Simulation summary

When an O atom (bonded to 2 Hf at 2.07 to 2.32 Å and 2 Zr at 2.10 to 2.28 Å; 2.5 Å from the defect's centre; 5.4 Å into the orthorhombic Hf0.5Zr0.5O2 from the interface) at an O vacancy (charge 0; 4.5 Å into the orthorhombic Hf0.5Zr0.5O2 from the interface) in a stack of orthorhombic Hf0.5Zr0.5O2(100) on amorphous SiO2 is calculated with HSE06 ΔSCF (remark: atoms' shifts narrowly missed their lab check; one small model of the interface; the alloy is an ordered stand-in), the core-level O 1s binding-energy shift (relative to the same atom without the defect) is 0.01 eV. When an O atom (neighbours Ga at 1.87 Å (which has 4 O), Ga at 1.88 Å (4 O), Ga at 1.92 Å (4 O); 2.56 Å from the defect) at an O vacancy holding one H (charge +1; as H on metal; the missing O was bonded to 3 Ga; nearest metals Ga at 1.9 Å, Ga at 2.2 Å, Ga at 2.6 Å, Ga at 2.7 Å and Ga at 2.9 Å) in amorphous Ga2O3 (a-Ga2O3) is calculated with r²SCAN ΔSCF (remark: not checked against measurements; a learned potential made the glass; without the cell's charged background, about 0.2 eV higher per unit of positive charge), the core-level O 1s binding-energy shift (relative to its element's mean in the defect-free film) is 0.89 eV. When an O atom (bonded to 2 Si at 1.66 to 1.85 Å and 1 Ga at 1.93 Å; 4.0 Å from the defect's centre; 0.5 Å into the amorphous SiO2 from the interface) at an O vacancy (charge +2; 1.4 Å into the amorphous SiO2 from the interface) in a stack of SiO2/GaN(1-100) stack is calculated with r²SCAN ΔSCF on HSE06 geometries (remark: atoms' shifts narrowly missed their lab check; one small model of the interface; not converged with the cell's size), the core-level O 1s binding-energy shift (relative to the mean line inside the amorphous SiO2 without the defect) is 1.07 eV. We ran HSE06 ΔSCF on r²SCAN geometries on an O atom (of a hydroxyl; neighbours Ga at 1.93 Å (which has 4 O), Zn at 2.09 Å (4 O); H at 0.971 Å; 0.97 Å from the defect) at interstitial H (charge +1; as a hydroxyl; nearest metals Ga at 2.5 Å, Zn at 2.6 Å, In at 3.0 Å, Zn at 3.0 Å and Zn at 3.1 Å) in amorphous multicomponent oxide with In, Ga and Zn cations in a mole ratio of 1:3:6 (remark: a learned potential made the glass; without the cell's charged background, about 0.2 eV higher per unit of positive charge) and found that its core-level O 1s binding-energy shift (relative to its element's mean in the defect-free film) is 2.15 eV. When an O atom (bonded to 2 Al at 1.70 to 1.71 Å with an angle of 137°; 6.1 Å from the defect's centre; 3.6 Å into the amorphous Al2O3 from the other interface) at an O vacancy (charge 0; 6.7 Å into the amorphous Al2O3 from the interface) in a stack of Al2O3 film on the Si(001) substrate is calculated with r²SCAN ΔSCF on HSE06 geometries (remark: atoms' shifts narrowly missed their lab check; one small model of the interface; includes a wider rearrangement of the stack), the core-level O 1s binding-energy shift (relative to the same atom without the defect) is -0.13 eV. We ran r²SCAN ΔSCF on HSE06 geometries on an O atom (bonded to 2 Si at 1.62 to 1.64 Å with an angle of 150°; 2.0 Å from the defect's centre; at the Si0.5Ge0.5/SiO2 interface at the channel's lower face) at a Si dangling bond (backed by one Ge, one O and one Si) with added F (charge 0; 0.2 Å into the amorphous SiO2 from the Si0.5Ge0.5/SiO2 interface at the channel's lower face) in a stack of HfO2/SiO2 gate stack on Si0.5Ge0.5(001) biaxially strained to Si (remark: atoms' shifts narrowly missed their lab check; one small model of the interface; the alloy is an ordered stand-in) and found that its core-level O 1s binding-energy shift (relative to the same atom without the defect) is 0.15 eV. We ran PBEsol ΔSCF on r²SCAN geometries on substitutional Au on the Ti site in tetragonal strontium titanate (space group I4/mcm) (charge -1, atom: O with 1 Ti at 1.95 Å, 1 Au at 2.01 Å and 4 Sr at 2.59 to 2.98 Å, 2.0 Å from the defect) (remark: such values missed their lab check) and found that its core-level O 1s binding-energy shift (relative to the same site in the perfect crystal) is 0.41 eV and its core-level O 1s binding-energy shift (relative to the mean over O's sites in the perfect crystal) is 0.40 eV. When an O atom (bonded to 1 Zn at 1.98 Å and 3 Hf at 2.06 to 2.55 Å; 2.1 Å from the defect's centre; 1.8 Å into the amorphous HfO2 from the interface) at an O vacancy (charge 0; 0.1 Å into the amorphous HfO2 from the interface) in a stack of amorphous In3GaZn2O8 with an amorphous HfO2 overlayer is calculated with PBEsol ΔSCF on HSE06 geometries (remark: atoms' shifts narrowly missed their lab check; one small model of the interface), the core-level O 1s binding-energy shift (relative to the same atom without the defect) is 0.13 eV, the initial-state part of the O 1s shift (relative to the same atom without the defect) is 0.34 eV and the final-state (screening) part of the O 1s shift (relative to the same atom without the defect) is -0.21 eV. We ran LAK ΔSCF on r²SCAN geometries on an O atom (bonded to 1 Nb at 1.98 Å and 3 Ru at 2.14 to 2.20 Å; bonded to the added Nb; 1.5 Å outside the electrode's outer plane) at Nb on Si's site (2.5 Å into the amorphous SiO2 from the electrode's outer plane) in a stack of amorphous SiO2 between Ru(0001) electrodes with 1.1 more O per nm² (remark: atoms' shifts narrowly missed their lab check; one small model of the interface) and found that its core-level O 1s binding-energy shift (relative to the same atom without the defect) is -0.08 eV. We ran LAK ΔSCF on r²SCAN geometries on a hydroxyl's O at an O vacancy holding two H (charge +2) in a-GaZnO (Ga:Zn = 1:1) (remark: a learned potential made the glass; without the cell's charged background, about 0.2 eV higher per unit of positive charge; some sites include a lasting rearrangement of the glass) and found that its core-level O 1s binding-energy shift (relative to its element's mean in the defect-free film, mean over 8 sites) is 1.66 eV, its core-level O 1s binding-energy shift (relative to its element's mean in the defect-free film, lowest of 8 sites) is 1.36 eV, its core-level O 1s binding-energy shift (relative to its element's mean in the defect-free film, highest of 8 sites) is 2.10 eV, its core-level O 1s binding-energy shift (relative to its element's mean in the defect-free film, mean over the 3 sites where it's bonded to 2 Ga) is 1.90 eV and its core-level O 1s binding-energy shift (relative to its element's mean in the defect-free film, mean over the 3 sites where it's bonded to 3 Zn) is 1.51 eV. When an O atom (bonded to 3 Hf at 1.95 to 2.24 Å; 5.6 Å into the amorphous HfO2 from the interface) in a stack of amorphous HfO2 on amorphous InGaZn4O7 is calculated with PBEsol ΔSCF on HSE06 geometries (remark: atoms' shifts narrowly missed their lab check; one small model of the interface), the core-level O 1s binding-energy shift (relative to the mean line inside the amorphous HfO2) is 0.33 eV, the initial-state part of the O 1s shift (relative to the mean line inside the amorphous HfO2) is 0.25 eV and the final-state (screening) part of the O 1s shift (relative to the mean line inside the amorphous HfO2) is 0.08 eV. When an O atom (bonded to 1 S at 1.67 Å and 2 Al at 1.93 to 1.99 Å; bonded to the added S; 0.1 Å into the amorphous InGa3Zn2O8 from the interface) at an O vacancy with added S (charge +2; 1.4 Å into the amorphous InGa3Zn2O8 from the interface) in a stack of amorphous InGa3Zn2O8 with an amorphous Al2O3 overlayer is calculated with r²SCAN ΔSCF on HSE06 geometries (remark: atoms' shifts narrowly missed their lab check; one small model of the interface; includes a wider rearrangement of the stack; an unsure alignment; atoms move off their sites), the core-level O 1s binding-energy shift (relative to the mean line inside the amorphous InGa3Zn2O8 without the defect) is 2.03 eV. When an O atom (bonded to 1 H at 0.98 Å and 2 Al at 1.84 to 1.90 Å; bonded to the added H; 1.7 Å into the amorphous Al2O3 from the interface) at W on In's site with added H (charge +3; spin moment 1 μB; at the interface) in a stack of amorphous-Al2O3/bixbyite-In2O3(001) stack is calculated with r²SCAN ΔSCF on HSE06 geometries (remark: atoms' shifts narrowly missed their lab check; one small model of the interface; the mean of any spin-split line; includes a wider rearrangement of the stack), the core-level O 1s binding-energy shift (relative to the same atom without the defect) is 2.97 eV. We ran r²SCAN ΔSCF on an O atom (neighbours Ga at 1.81 Å (which has 4 O), Zn at 2.06 Å (5 O), In at 2.23 Å (6 O), In at 2.31 Å (6 O); 2.72 Å from the defect) at an O vacancy (charge +2; the missing O was bonded to 1 In, 2 Ga and 1 Zn; nearest metals Zn at 2.4 Å, Ga at 2.5 Å, In at 2.8 Å, Ga at 2.9 Å and Ga at 3.5 Å) in amorphous multicomponent oxide with In, Ga and Zn cations in a mole ratio of 3:2:1 (remark: not checked against measurements; a learned potential made the glass; without the cell's charged background, about 0.2 eV higher per unit of positive charge) and found that its core-level O 1s binding-energy shift (relative to its element's mean in the defect-free film) is 0.65 eV. We ran r²SCAN ΔSCF on an O atom (neighbours Zn at 2.18 Å (which has 4 O), In at 2.21 Å (6 O), In at 2.23 Å (5 O), In at 2.28 Å (6 O)) in a-InZnO (In:Zn = 2:1) (defect-free, melt-quenched sample 5) (remark: not checked against measurements; a learned potential made the glass) and found that its core-level O 1s binding-energy shift (relative to its element's mean in the defect-free film) is -0.15 eV. We ran r²SCAN ΔSCF on HSE06 geometries on an O atom (bonded to 3 Zr at 2.04 to 2.48 Å and 1 Hf at 2.07 Å; 0.2 Å from the defect's centre; 2.7 Å into the amorphous Hf0.5Zr0.5O2 from the SiO2/Hf0.5Zr0.5O2 interface nearest the channel's lower face) at an O vacancy (charge +2; 2.8 Å into the amorphous Hf0.5Zr0.5O2 from the SiO2/Hf0.5Zr0.5O2 interface nearest the channel's lower face) in a stack of Hf0.5Zr0.5O2/SiO2/Si(001) (remark: atoms' shifts narrowly missed their lab check; one small model of the interface; atoms move off their sites; the defect has rebonded away from its first site; a final state kept from drawing electrons into an empty level; includes this model's interface dipole) and found that its core-level O 1s binding-energy shift (relative to the mean line inside the amorphous SiO2 on the channel's upper face without the defect) is -0.70 eV. We ran r²SCAN ΔSCF on HSE06 geometries on an O atom (bonded to 1 Zn at 1.90 Å and 2 In at 1.99 to 2.08 Å; 2.9 Å from the defect's centre; 1.5 Å into the amorphous In3GaZn2O8 from the interface) at an O vacancy with added 2 H (charge +4; 2.3 Å into the amorphous In3GaZn2O8 from the interface) in a stack of amorphous Al2O3 on amorphous In3GaZn2O8 (remark: atoms' shifts narrowly missed their lab check; one small model of the interface; includes a wider rearrangement of the stack; an unsure alignment; the passivant doesn't stay bonded at the defect; the defect has rebonded away from its first site) and found that its core-level O 1s binding-energy shift (relative to the same atom without the defect) is 0.46 eV. We ran r²SCAN ΔSCF on HSE06 geometries on an O atom (bonded to 3 Hf at 2.05 to 2.19 Å; 5.4 Å from the defect's centre; 4.1 Å into the amorphous HfO2 from the interface) at an O vacancy with added 2 F (charge 0; 0.8 Å into the amorphous HfO2 from the interface) in a stack of amorphous InGaZnO4 with an amorphous HfO2 overlayer (remark: atoms' shifts narrowly missed their lab check; one small model of the interface; includes a wider rearrangement of the stack; atoms move off their sites) and found that its core-level O 1s binding-energy shift (relative to the mean line inside the amorphous HfO2 without the defect) is -0.52 eV. We ran r²SCAN ΔSCF on an O atom (neighbours Zn at 1.89 Å (which has 3 O), Zn at 1.95 Å (4 O), Zn at 1.97 Å (5 O), In at 2.14 Å (5 O); 2.17 Å from the defect) at an O vacancy (charge 0; the missing O was bonded to 1 In and 3 Zn; nearest metals In at 1.7 Å, Zn at 1.8 Å, Zn at 2.1 Å, Zn at 2.5 Å and In at 3.3 Å) in amorphous In-Zn oxide (In:Zn = 1:3) (remark: not checked against measurements; a learned potential made the glass; it may ionize in a larger cell) and found that its core-level O 1s binding-energy shift (relative to its element's mean in the defect-free film) is 0.04 eV. We ran r²SCAN ΔSCF on an O atom (of a hydroxyl; neighbours Zn at 2.06 Å (which has 4 O), Zn at 2.08 Å (4 O), Zn at 2.08 Å (4 O); H at 0.968 Å; 0.97 Å from the defect) at interstitial H (charge -1; as a hydroxyl; nearest metals Zn at 2.4 Å, Zn at 2.6 Å, Zn at 2.6 Å, Zn at 2.6 Å and Zn at 2.7 Å) in a-GaZnO (Ga:Zn = 1:2) (remark: a learned potential made the glass; metals trap two of the electrons, and in HSE06 such forms are almost never as stable as charge +1; includes a lasting rearrangement of the glass; without the cell's charged background, about 0.2 eV higher per unit of positive charge) and found that its core-level O 1s binding-energy shift (relative to its element's mean in the defect-free film) is 0.98 eV. We ran HSE06 ΔSCF on r²SCAN geometries on an O atom (of a hydroxyl; neighbours Ga at 1.89 Å (which has 4 O), Ga at 1.94 Å (4 O); H at 0.968 Å; 0.97 Å from the defect) at interstitial H (charge +1; as a hydroxyl; nearest metals Ga at 2.5 Å, Ga at 2.6 Å, Ga at 3.1 Å, Ga at 3.4 Å and Ga at 3.5 Å) in a-GaZnO (Ga:Zn = 5:1) (remark: a learned potential made the glass; without the cell's charged background, about 0.2 eV higher per unit of positive charge) and found that its core-level O 1s binding-energy shift (relative to its element's mean in the defect-free film) is 2.47 eV. When an O atom (neighbours Ga at 1.86 Å (which has 5 O), Ga at 1.98 Å (4 O), In at 2.07 Å (5 O); 2.44 Å from the defect) at interstitial H (charge -1; as H on metal; nearest metals Ga at 1.6 Å, Ga at 2.0 Å, Ga at 2.9 Å, Ga at 3.0 Å and In at 3.1 Å) in amorphous In-Ga oxide (In:Ga = 1:2) is calculated with LAK ΔSCF on r²SCAN geometries (remark: not checked against measurements; a learned potential made the glass; usually not the lowest form at this charge; without the cell's charged background, about 0.2 eV higher per unit of positive charge), the core-level O 1s binding-energy shift (relative to its element's mean in the defect-free film) is -0.40 eV. When an O atom (neighbours Zn at 2.00 Å (which has 4 O), In at 2.11 Å (5 O), In at 2.19 Å (6 O), In at 2.41 Å (5 O); 3.24 Å from the defect) at an O vacancy (charge 0; the missing O was bonded to 3 In; nearest metals In at 1.7 Å, In at 1.8 Å, In at 2.1 Å, In at 3.5 Å and In at 3.8 Å) in a-InZnO (In:Zn = 5:1) is calculated with HSE06 ΔSCF on r²SCAN geometries (remark: not checked against measurements; a learned potential made the glass; it may ionize in a larger cell), the core-level O 1s binding-energy shift (relative to its element's mean in the defect-free film) is 0.02 eV. We ran PBEsol ΔSCF on HSE06 geometries on an O atom (bonded to 3 Al at 1.77 to 1.83 Å; 2.4 Å from the defect's centre; 3.8 Å into the amorphous Al2O3 from the interface) at an O vacancy (charge +2; 3.1 Å into the amorphous Al2O3 from the interface) in a stack of amorphous Al2O3 with an amorphous HfO2 overlayer (remark: atoms' shifts narrowly missed their lab check; one small model of the interface; atoms move off their sites; the defect has rebonded away from its first site) and found that its core-level O 1s binding-energy shift (relative to the same atom without the defect) is 1.08 eV, its initial-state part of the O 1s shift (relative to the same atom without the defect) is 1.07 eV and its final-state (screening) part of the O 1s shift (relative to the same atom without the defect) is 0.01 eV.